Computed values

Calculations on Ag2PSe4 (I-42m) with r²SCAN+rVV10+SOC yield an E_f of -0.1 eV atom⁻¹. Calculations on trigonal CdMg5S4Te2 (P3m1) with DFT-r2SCAN yield an E_f of -1.3 eV atom⁻¹. Calculations on rhombohedral In3Ga2As4P (R3m) with r²SCAN+rVV10 (remark: doubtful: it includes the strain energy of another functional's geometry) yield an E_f of -0.4 eV atom⁻¹. Calculations on rhombohedral KB2TaO6 (R-3) with SevenNet-l3i5 (machine-learned potential) yield an E_f of -2.6 eV atom⁻¹.